Within HSEsol+SOC, the (11-20) face of TaLaSi3 (#194) (slab thickness = 9.3 Å) is found to have a work function of 4.4 eV.